DFT results

Formula, Space group, Functional, Result
Ta₂WNbP₄, #156, DFT-PBEsol, theoretical density 10.43 g/cm³; avg. NN distance r_NN 2.493 Å; a-axis lattice constant 3.269 Å; lattice parameter c 13.12 Å; Nb-site bond length averaged over the 6 nearest neighbours 2.512 Å
Co₃Sn₂, #166, DFT-PBEsol, theoretical density 9.364 g/cm³; avg. NN distance r_NN 2.552 Å; a-axis lattice constant 5.211 Å; lattice parameter c 18.74 Å; Co-site bond length averaged over the 11 nearest neighbours 2.588 Å
Cr₂OSCl₂, #25, r²SCAN+rVV10, theoretical density 3.404 g/cm³; avg. NN distance r_NN 2.229 Å; a-axis lattice constant 3.281 Å; unit cell dimension b 4.476 Å; lattice parameter c 7.405 Å; Cl-site bond length averaged over the 2 nearest neighbours 2.344 Å
TaReS3Se, P3m1, PBE+D3(BJ), theoretical density 8.225 g/cm³; avg. NN distance r_NN 2.446 Å; a-axis lattice constant 3.277 Å; lattice parameter c 11.77 Å; Re-site bond length averaged over the 6 nearest neighbours 2.456 Å
ordered LiTa₀.₅Nb₀.₅O₃, #123, DFT-PBEsol, theoretical density 5.257 g/cm³; avg. NN distance r_NN 2.115 Å; a-axis lattice constant 3.928 Å; lattice parameter c 7.855 Å; Li-site bond length averaged over the 12 nearest neighbours 2.778 Å
Y2Sc2InN5, I4/mmm, DFT-PBE, theoretical density 5.683 g/cm³; avg. NN distance r_NN 2.285 Å; a-axis lattice constant 3.360 Å; lattice parameter c 23.43 Å; In-site bond length averaged over the 2 nearest neighbours 2.278 Å
In2B2N3Sb, Cm, DFT-PBE, theoretical density 5.274 g/cm³; avg. NN distance r_NN 1.740 Å; a-axis lattice constant 14.09 Å; unit cell dimension b 3.050 Å; lattice parameter c 6.357 Å; β (conventional cell) 106.9 deg
ordered Cs₀.₅Rb₀.₅, #123, DFT-PBE, theoretical density 1.781 g/cm³; avg. NN distance r_NN 5.109 Å; min. Cs–1NN distance 5.109 Å